First-principles data

| crystal | symmetry | theory | result |
|---|---|---|---|
| VAu | Pmma, orthorhombic | mBEEF | atomic volume 14.7 Å^3/atom |
| La2Cu2Sn | Cmmm, orthorhombic | DFT (PBEsol) | incompressibility 66 GPa |